Calculated properties

Task: estimate the BLYP result for a neutral La vacancy in La2Ag4ZnGa3 (space group P-4m2) (30-atom cell).
Answer: mean density of states in a window of roughly ±0.4 eV centred on EF 0.635 states/eV per atom

Task: estimate the TM result for a phosphorus-for-selenium substitution (P_{Se}) (site 2 of 2) in trigonal Zr3S3Se2Te (space group P3m1) (doped with 7.14% phosphorus).
Answer: mean density of states in a window of roughly ±0.4 eV centred on EF 0.221 states/eV per atom